Calculated properties

Ge2TcO6(0001) surface (P-31m) by r2SCAN => surface energy per unit area 1.96 J/m²